DFT results

| formula | space group | system | functional | remark | lowest phonon frequency at 3.5% shear strain (small-supercell wavevectors, translational modes excluded, negative if imaginary) [THz] |
|---|---|---|---|---|---|
| Pt | Fm-3m | in shear on (110) along [1-10], other stresses relaxed | r2SCAN | a lower, probably false magnetic state was set aside | 1.98 |